First-principles data

FeAs2O4 (P42/mbc)
functional: r2SCAN+U+rVV10
D_calc: 4.46 g/cm3

PtSi2As4 (C2/m)
functional: r2SCAN+rVV10
D_calc: 6.08 g/cm3
energy relative to competing phases: 35 meV atom⁻¹
cohesive energy (E_coh): 4.29 eV/atom

LaCI (C2/m)
functional: r2SCAN+rVV10
D_calc: 5.42 g/cm3
cohesive energy (E_coh): 5.57 eV/atom
DOS(E_F): 0.321 per eV per atom

ScRhP (P4/nmm)
functional: r²SCAN
D_calc: 6.33 g/cm3
energy relative to competing phases: 153 meV atom⁻¹
cohesive energy (E_coh): 5.53 eV/atom
DOS(E_F): 0.69 per eV per atom

LaHfSbO6 (P2/c)
functional: r2SCAN+rVV10
D_calc: 7.53 g/cm3
energy relative to competing phases: 1 meV atom⁻¹
cohesive energy (E_coh): 6.47 eV/atom

AuMoN (P3m1)
functional: r²SCAN
D_calc: 13.03 g/cm3
energy relative to competing phases: 181 meV atom⁻¹
cohesive energy (E_coh): 4.80 eV/atom
DOS(E_F): 0.34 per eV per atom

WO3 (R3c)
functional: r2SCAN+rVV10
D_calc: 7.47 g/cm3
energy relative to competing phases: 11 meV atom⁻¹
cohesive energy (E_coh): 6.53 eV/atom
experiment: WO3 (P21/c): density 7.16 g/cm³, cohesive energy 2439.8 kJ/mol (standard enthalpy of atomisation at 298 K)

BaCu2S2 (P21/c)
functional: r²SCAN
D_calc: 5.12 g/cm3
energy relative to competing phases: -7 meV atom⁻¹
cohesive energy (E_coh): 4.28 eV/atom

ScPtGe2As5 (P-1)
functional: r2SCAN+rVV10
D_calc: 6.46 g/cm3
energy relative to competing phases: 52 meV atom⁻¹
cohesive energy (E_coh): 4.28 eV/atom
DOS(E_F): 0.04 per eV per atom

CrMo4O15 (P1)
functional: r2SCAN+rVV10
D_calc: 4.31 g/cm3
cohesive energy (E_coh): 5.50 eV/atom

LiBrF4 (P4/nmm)
functional: r2SCAN+rVV10
D_calc: 2.95 g/cm3
energy relative to competing phases: 57 meV atom⁻¹
cohesive energy (E_coh): 2.78 eV/atom

LaRuSiO5 (P21/c), spin polarization neglected
functional: r²SCAN
D_calc: 5.81 g/cm3
cohesive energy (E_coh): 6.19 eV/atom

SiB2O5 (Ama2)
functional: r2SCAN+rVV10
D_calc: 1.96 g/cm3
energy relative to competing phases: 65 meV atom⁻¹
cohesive energy (E_coh): 6.65 eV/atom

Li2Ru2Ge2B (I4/mmm)
functional: r²SCAN
D_calc: 5.77 g/cm3
energy relative to competing phases: 188 meV atom⁻¹
cohesive energy (E_coh): 4.40 eV/atom
DOS(E_F): 0.34 per eV per atom

Ca2Y2O5 (P21/m)
functional: r²SCAN
D_calc: 4.46 g/cm3
energy relative to competing phases: 46 meV atom⁻¹
cohesive energy (E_coh): 6.49 eV/atom

glaserite-type K3Na(SeO4)2 (P-3m1)
functional: r²SCAN
D_calc: 3.20 g/cm3
energy relative to competing phases: -6 meV atom⁻¹
cohesive energy (E_coh): 3.78 eV/atom